Simulation summary

Within DFT-PBE, ordered TiGa0.5Al0.5(110) (space group #47) (6.9 Å film) is found to have an E_surf of 1.6 J/m2. thortveitite-type indium disilicate(110) (10.4 Å film) was studied in DFT-PBEsol, where its E_surf equals 0.9 J/m2. EuGe2-type calcium disilicide(11-20) (7.8 Å film) was studied in DFT (LDA) (remark: doubtful: it includes the strain energy of another functional's geometry), where its E_surf equals 1.1 J/m2. Within DFT-PBEsol, ordered Cd0.5Zn0.5Se0.5Te0.5(11-20) (space group #160) (4.3 Å film) is found to have an E_surf of 0.3 J/m2. The (010) surface of BaZn2As2 (space group Pnma) (8.4 Å film) was studied in revPBE+D3(BJ) (remark: doubtful: it includes the strain energy of another functional's geometry), where its E_surf equals 1.0 J/m2. Ge2BiSbTe5(010) (space group #8) (6.1 Å film) was studied in DFT (r2SCAN), where its E_surf equals 0.1 J/m2. Within DFT (r2SCAN), Ti2ZrCN2(110) (space group #107) (8.7 Å film) is found to have an E_surf of 1.5 J/m2. Within DFT-PBEsol, the (10-10) surface of wurtzite InAs (space group P63mc) (11.2 Å film) is found to have an E_surf of 0.5 J/m2. Experiment gives InAs (F-43m) a surface energy of 0.43 J/m² (single crystal, (110) face, indentation). CSi7(010) (space group #8) (5.4 Å film) was studied in DFT (r2SCAN), where its E_surf equals 1.3 J/m2. hcp silver(0001) (7.0 Å film) was studied in SCC-DFTB (tight binding), where its E_surf equals 1.1 J/m2. In experiments on Ag (Fm-3m), the mean surface energy is 1.14 J/m² (crystal-vapour). ReRu3(0001) (space group #194) (8.7 Å film) was studied in DFT-PBE, where its E_surf equals 2.7 J/m2. Within DFT-PBEsol, PtNiGeSi(010) (space group #11) (5.3 Å film) is found to have an E_surf of 1.7 J/m2. A-type lutetium oxide(0001) (17.2 Å film) was studied in PET-OMAD-S (machine-learned potential), where its E_surf equals 0.3 J/m2. Mg5ZnO6(100) (space group #12) (19.2 Å film) was studied in rigid-ion Morse (force field), where its E_surf equals 1.1 J/m2. Within DFT-PBEsol, LiBi(110) (space group #123) (14.1 Å film) (remark: doubtful) is found to have an E_surf of 0.5 J/m2. The (111) surface of fluorite-type PtAl2 (space group Fm-3m) (17.0 Å film) was studied in DFT-PBEsol, where its E_surf equals 1.3 J/m2. PdNiInSb(100) (space group #31) (7.3 Å film) was studied in optB88-vdW (remark: doubtful: it includes the strain energy of another functional's geometry), where its E_surf equals 1.2 J/m2. Within PET-MAD-S 1.6 (machine-learned potential), ordered In0.5Ga0.5Sb0.5As0.5(11-20) (space group #156) (8.6 Å film) is found to have an E_surf of 0.3 J/m2. LiFeP(100) (space group #129) (3.6 Å film) was studied in DFT-PBE (remark: doubtful), where its E_surf equals 1.6 J/m2. ZrTaC2(110) (space group #123) (9.2 Å film) was studied in PET-MAD-S 1.6 (machine-learned potential), where its E_surf equals 1.6 J/m2. ordered InP0.2As0.4Sb0.4(11-20) (space group #160) (8.9 Å film) was studied in DFT (LDA) (remark: doubtful: it includes the strain energy of another functional's geometry), where its E_surf equals 0.5 J/m2. Within optB88-vdW, Si2CGe(11-20) (space group #186) (6.9 Å film) is found to have an E_surf of 0.4 J/m2. RuCuAl2(110) (space group #67) (6.5 Å film) was studied in DFT-PBE, where its E_surf equals 1.6 J/m2. Within DFT-PBE, double perovskite Ba2ZnMoO6(110) (5.8 Å film) is found to have an E_surf of 0.7 J/m2. Sr2TiSnO6(100) (space group #87) (11.1 Å film) was studied in DFT (LDA), where its E_surf equals 1.3 J/m2. Cs2NaFeF6(110) (space group #225) (6.1 Å film) was studied in LDA+U (remark: doubtful: it includes the strain energy of another functional's geometry), where its E_surf equals 0.6 J/m2. Within SCAN, the (110) surface of ZnTe (space group F-43m) (8.6 Å film) (remark: doubtful: it includes the strain energy of another functional's geometry) is found to have an E_surf of 0.3 J/m2. Experiment gives it a surface energy of 0.56 J/m² ((110) face, fracture energy, fracture experiments). Within EAM (force field), L12 NiAu3(111) (space group #221) (4.6 Å film) is found to have an E_surf of 1.0 J/m2. The (010) surface of MgCdZn2O4 (space group Cm) (5.1 Å film) was studied in MACE-MPA-0 (machine-learned potential), where its E_surf equals 0.9 J/m2. Within DFT-PBE, the (110) surface of TiFeB2 (space group Pmn21) (8.0 Å film) (remark: not the ground state) is found to have an E_surf of 2.9 J/m2. fcc thorium(110) (8.8 Å film) was studied in PET-OMat-S (machine-learned potential), where its E_surf equals 1.1 J/m2. Within PET-MAD-S 1.6 (machine-learned potential), L12 Zr3Al(111) (5.0 Å film) is found to have an E_surf of 1.7 J/m2.